Simulation summary

[MS-PBEl] Ag2CuPSe4 (#82): harmonic mean of the directional hole effective masses = 0.213 m₀
[MS-PBEl] SrBi2Sc2O7 (R32): harmonic mean of the directional hole effective masses = 4.320 m₀
[PBEsol+D3(BJ)] I4BrCl (P1) (remark: doubtful): harmonic mean of the directional hole effective masses = 1.900 m₀
[DFT (r2SCAN)] Ag2AlBS4 (#82): harmonic mean of the directional hole effective masses = 0.914 m₀
[DFT (PBEsol)] AgCaSbO4 (#82): harmonic mean of the directional hole effective masses = 5.642 m₀, Voigt–Reuss–Hill shear modulus = 3.62 GPa, Young's modulus (Voigt–Reuss–Hill average) = 10.53 GPa, single-crystal elastic constant C11 = 57.76 GPa, single-crystal elastic constant C12 = 46.80 GPa
[r²SCAN+D3(BJ)] Mg3O2Se (#71) (remark: doubtful): harmonic mean of the directional hole effective masses = 0.455 m₀
[DFT (LDA)] CdZn3Se2Te2 (Pm): harmonic mean of the directional hole effective masses = 0.132 m₀
[vdW-DF2] Sr2CaMg6Sb6 (#162): harmonic mean of the directional hole effective masses = 0.228 m₀, E_mix (ref. CaMg2Sb2 and SrMg2Sb2, both P-3m1) = 3.398 meV/atom
[DFT (r2SCAN)] In2Al5Sb4As3 (#160): harmonic mean of the directional hole effective masses = 0.183 m₀
[rVV10] diphosphorus trisulfide (#2): harmonic mean of the directional hole effective masses = 1.109 m₀, maximum phonon frequency at Γ (simulation cell) = 461.4 cm-1, Voigt–Reuss–Hill shear modulus = 7.06 GPa, Young's modulus (Voigt–Reuss–Hill average) = 18.94 GPa, Poisson's ratio (Hill) = 0.341
[DFT (r2SCAN)] SrMg2S3 (P-3m1): harmonic mean of the directional hole effective masses = 0.517 m₀
[DFT (PBEsol)] Hf2Ni2AlSb (#122) (remark: doubtful): harmonic mean of the directional hole effective masses = 0.657 m₀
[TASK] CsNaHgS2 (#119): harmonic mean of the directional hole effective masses = 0.928 m₀
[PBEsol+D3] Rb2KTeH (#123): harmonic mean of the directional hole effective masses = 0.706 m₀
[r²SCAN+D4] MgBe2Se3 (#9): harmonic mean of the directional hole effective masses = 0.488 m₀
[r²SCAN+SOC] KRb3Sr4Bi2As2 (#44): harmonic mean of the directional hole effective masses = 1.559 m₀, E_mix (ref. KRb3Sr4Bi4 and KRb3Sr4As4, both I4mm) = 8.874 meV/atom